DFT results

According to r2SCAN+rVV10, the band of the bend of SiH bonded to three Si (2 modes per cell) at the reacting site after the step Si2H6(g) → Si2H5* + H* (at two bonded surface atoms (bare Si and bare Si)) on otherwise H-terminated Si(110) (in-plane cell area of 1.3 nm²) (remark: the product may have lower forms) has a harmonic wavenumber (intensity-weighted mean) of 633 cm-1 and a harmonic wavenumber with D in place of H of 482 cm-1. At the transition-state theory on rev-vdW-DF2//r2SCAN+rVV10 level, the reaction [C4H3S]* + Ru(tmm)(CO)3 → [C4H3S]Ru(tmm)(CO)2* + CO (Ru(tmm)(CO)3 = tricarbonyl(trimethylenemethane)ruthenium) at a full inhibitor layer of thiophene (bound by thiophene → C4H3S* + ½ H2; 3.9 per nm²), less one molecule per cell, on bare (100) face of TiN (10 Pa gas pressure, 1.78 nm² cell) (remark: not checked against measurements; an unconfirmed saddle; other bonds change too; with estimated vibrations) shows a log10 of the reverse rate constant in s⁻¹ (250 °C) of 5.5. At the HSE level, Ge on Ga's site next to interstitial F in wurtzite GaN [P63mc] (in its lowest form at each charge) (remark: the pair may not be bound; not checked against measurements) shows a lowest principal value of the elastic dipole (positive if it expands the crystal) (charge +2, Fermi level at the valence band top) of 10.4 eV, a middle principal value of the elastic dipole (positive if it expands the crystal) (charge +2, Fermi level at the valence band top) of 12.9 eV and a highest principal value of the elastic dipole (positive if it expands the crystal) (charge +2, Fermi level at the valence band top) of 20.5 eV. At the r2SCAN+rVV10 level, the band of the skeletal bend at Zr bonded to Cl and six O (mixed with the Hf-O stretch of O bonded to Hf and two Zr; bend of OH bonded to Hf and Zr; one mode per cell) at the reacting site after the step O-H* + HfCl4 → O-HfCl3* + HCl on hydroxylated m-ZrO₂(1̄11) (4.5 μ-OH per nm²) (in-plane cell area of 1.3 nm²) (remark: such values missed their lab check in r2SCAN+rVV10; the product may have lower forms) shows a harmonic wavenumber of 652 cm-1 and a harmonic wavenumber with D in place of H of 660 cm-1. According to optB88-vdW//rev-vdW-DF2, SiCl3OC(CH3)(CHC(CH3)(O)) adsorbed on Si-terminated PtSi(011) (axes b < a < c) (remark: the same calculation in rev-vdW-DF2 missed its lab check; a lower, chelated state may have been missed) has an adsorption energy (negative if bound) of -2.70 eV and a formation energy (against CH4(g), H2O(g), SiH4(g), HCl(g) and H2(g)) of -0.42 eV. According to r2SCAN-D4//ωB97X-D3(BJ), electron-impact ion-pair formation from gas-phase FeO₂ giving FeO⁺ and O⁻ (remark: not checked against measurements; a ground state's spin is unsure) has a thermochemical threshold energy at 0 K of 11.81 eV. According to scalar-relativistic CCSD(T), the nitrogen–tungsten neutral-atom pair in isolation (collision: head-on, energy: CM frame, electronic state: lowest found) (remark: not checked against measurements; lacks spin-orbit coupling, which matters here) has a distance of closest approach (at 1 eV) of 1.303 Å, a distance of closest approach (at 3 eV) of 1.269 Å, a distance of closest approach (at 10 eV) of 1.182 Å, a distance of closest approach (at 30 eV) of 1.044 Å and a distance of closest approach (at 100 eV) of 0.850 Å. At the optB88-vdW//r2SCAN+rVV10 level, the reaction [C4H9O3P]H* + MoO2Cl2 → [C4H9O3P]MoO2Cl* + HCl at a full inhibitor layer of butylphosphonic acid (bound by BuPO3H2 + OH* → PC4H10O3* + H2O; 0.7 per nm²) on methylated amorphous SiO₂ with 2.8 × 10¹⁴ Si-CH₃/cm² and 1.4 × 10¹⁴ OH/cm² (SiOCH model) (A = 1.45 nm² per cell) (remark: not checked against measurements; one patch of a glass that a learned potential made; the slab may have a lower form) shows a reaction energy (from the separated reactants to the separated products) of -0.19 eV. According to r2SCAN+rVV10, the reaction Mg* + 2 Cl* + 2 HNMe2(g) → Mg vacancy + Mg(NMe2)2(g) + 2 HCl(g) at a top Mg atom (originally bonded to 5 Cl) on MgCl₂(101̄4) surface (surface area of 1.56 nm² per cell) (remark: this method missed its lab check on which materials etch) has an overall reaction energy per atom removed of 6.72 eV. According to LAK on r2SCAN geometries, an O atom (bonded to 1 In, 1 Ga and 1 Zn at 1.85 to 2.09 Å) in amorphous phase of In-Ga-Zn-O with 1:3:2 cation stoichiometry (quenched structure 2, no defects) (remark: such values missed their lab check; a learned potential made the glass) has a quadrupole coupling C_Q of ¹⁷O of 4.19 MHz. At the a collision-limit estimate on PBE0-D3(BJ) level, the gas-phase reaction Zr(CH2tBu)(NMe2)3 → Zr(NMe2)3 + CH2tBu (remark: not checked against measurements) shows a log10 of an upper bound on the high-pressure rate constant in s⁻¹ (200 °C) of -10.8, a log10 of an upper bound on the high-pressure rate constant in s⁻¹ (300 °C) of -5.4 and a log10 of an upper bound on the high-pressure rate constant in s⁻¹ (400 °C) of -1.6. According to harmonic transition-state theory on rev-vdW-DF2, the reaction C2* → 2 C* on Sc/Si-terminated ScSi(010) (axes c < a < b) (remark: this method missed its lab check on barriers) has a log10 of the forward rate constant in s⁻¹ (200 °C) of -14.0, a log10 of the forward rate constant in s⁻¹ (300 °C) of -9.3, a log10 of the forward rate constant in s⁻¹ (400 °C) of -6.0 and a log10 of the backward rate constant in s⁻¹ (300 °C, per site at unit coverages) of 2.4. According to ωB97M-V/C-PCM//B3LYP-D4, the aqueous cleavage of the Si-O bond of Si(OSi(OH)3)(OH)2-OSi(OH)3 (a cluster model of SiO2) by OH⁻ (1 M etchant, 3 more waters treated explicitly, associative channel) (remark: this method missed its lab check; the change with temperature is unreliable) has a log10 of the Eyring rate per bond in s⁻¹ (80 °C, 1 mol/L of etchant) of 5.4. At the binary-encounter-Bethe (BEB) theory on Hartree-Fock orbitals with an ωB97M-V threshold level, gaseous MoMeF2 (name: difluoro(methyl)molybdenum) (remark: not checked against measurements; Hartree-Fock's electronic state may differ from DFT's) shows a total electron-impact ionization cross section at 70 eV of 8.79 Å², a total electron-impact ionization cross section at 100 eV of 8.99 Å², a total electron-impact ionization cross section at 200 eV of 7.72 Å², a total electron-impact ionization cross section at 500 eV of 4.85 Å² and a total electron-impact ionization cross section at 1000 eV of 3.03 Å². According to HSE06 (partly with r2SCAN force constants) + T-matrix and Boltzmann transport, a F interstitial defect (Fᵢ) in cubic diamond (carbon) (charge state +1, free-carrier scattering neglected, defect concentration 1 × 10²⁰ cm⁻³) (remark: the same calculation in r2SCAN missed its lab check on dopants that give free carriers; from a small supercell, whose images affect the defect strongly; rough, as an atom is too loosely held to be harmonic) has a mean phonon-defect scattering rate (4 THz) of 0.20 ns⁻¹, a mean phonon-defect scattering rate (6 THz) of 0.91 ns⁻¹, a mean phonon-defect scattering rate (8 THz) of 4.8 ns⁻¹, a mean phonon-defect scattering rate (12 THz) of 110 ns⁻¹, a mean phonon-defect scattering rate (16 THz) of 61 ns⁻¹ and a mean phonon-defect scattering rate (24 THz) of 81 ns⁻¹. At the r2SCAN+rVV10 level, the reaction Ru(dmbd)(CO)2* + H2 → Ru(dmbd)(CO)(H2)* + CO on amorphous HfO₂ surface with OH groups at a density of 6.7 nm⁻², following the adsorption step Ru(DMBD)(CO)₃ → Ru(DMBD)(CO)₂* + CO (A = 1.19 nm² per cell) (remark: not checked against measurements; one patch of a glass that a learned potential made; the precursor's own reaction is doubtful) shows a reaction energy (from the separated reactants to the adsorbed products) of 1.09 eV, a reaction energy (from the separated reactants to the separated products) of 1.39 eV and a desorption energy of the gaseous product of 0.30 eV. According to PBEsol + harmonic transition-state theory on rescaled r2SCAN geometries and vibrations, H diffusing interstitially in niobium trialuminide [I4/mmm, #139] (slowest axis [001], without tunneling correction) (remark: not checked against measurements) has a log10 of the diffusivity in m²/s (100 °C) of -19.0, a log10 of the diffusivity in m²/s (400 °C) of -12.7, a log10 of the diffusivity in m²/s (800 °C) of -9.9, an activation energy of diffusion (Arrhenius slope at 400 °C) of 1.03 eV and a log10 of the diffusion prefactor D0 in m²/s (400 °C) of -5.0. At the rev-vdW-DF2 level, Ta(NH₃)Cl₅* → TaCl₅* + NH₃* on the N-terminated ε-TaN(101̄1) surface (remark: this method missed its lab check; the barrier may be far too high, as the path may not begin at the reactant's lowest pose; only an estimate, as no saddle converged) shows an activation barrier from the adsorbed reactant of 0.49 eV. According to r2SCAN+rVV10//rev-vdW-DF2, the reaction Rh(CO)4* → Rh(CO)3* + CO* on Rh(111) precovered with 4.0 CO per nm² (1.01 nm² cell) (remark: the same calculation in rev-vdW-DF2 missed its lab check on clean surfaces' barriers; the slab's lower magnetic state isn't used) has a reverse activation barrier from the separately adsorbed products of 0.76 eV. At the LAK ΔSCF on r2SCAN geometries level, an N atom (bonded to 5 Ti at 2.03 to 2.15 Å; in the electrode's outer plane) in a stack of metal-insulator-metal stack (amorphous Al₂O₃, TiN(001) electrodes) (remark: atoms' shifts narrowly missed their lab check; one small model of the interface; the stack has a lower, rebuilt form) shows a core-level N 1s binding energy (from the Fermi level, calibrated to one measured line) of 396.77 eV and a core-level N 1s binding-energy shift (relative to the mean line inside the electrode) of -0.30 eV. According to HSE, interstitial H near the interface of nitrided SiO2 on the polar faces of 4H-SiC (3.5 Å into the amorphous SiO2 from interface 1, the Si face, (0001), of 4H-SiC against nitrided SiO2, bonded to 1 C at charge +1, bonded to 1 Si at charge -1) (remark: one site in one model; its depth differs with its charge; this method missed its lab check) has an effective correlation energy U (charge 0) of -3.20 eV. According to PBE0-D3(BJ)/SMD//B3LYP-D4, the aqueous reaction H2O2 + GeH2(GeH3)2 → H2O + GeH(OH)(GeH3)2 (undissociated molecules at 1 mol/L in pure water, no explicit solvent) (remark: checked against only a few measurements) has a Gibbs energy of reaction at 25 °C of -346.7 kJ/mol. At the transition-state theory with Eckart tunneling on r2SCAN-D4//ωB97X-D3(BJ) level, the gas-phase silylation reaction RhH(CO)₄ + Si₂H₆ → Rh(SiH₃)(CO)₄ + SiH₄ (remark: not checked against measurements) shows a log10 of the rate constant in cm³ molecule⁻¹ s⁻¹ (100 °C, high-pressure limit) of -38.5, a log10 of the rate constant in cm³ molecule⁻¹ s⁻¹ (200 °C, high-pressure limit) of -33.5, a log10 of the rate constant in cm³ molecule⁻¹ s⁻¹ (300 °C, high-pressure limit) of -30.1 and a log10 of the rate constant in cm³ molecule⁻¹ s⁻¹ (400 °C, high-pressure limit) of -27.8. At the r²SCAN level, an extra Cu atom in PSG with P:Si = 1:8 (charge state q = +1, arithmetic mean over cells) (remark: not checked against measurements; the glass is a bond-switching model) shows a barrier to migrate 10 Å from its lowest site of 1.06 eV.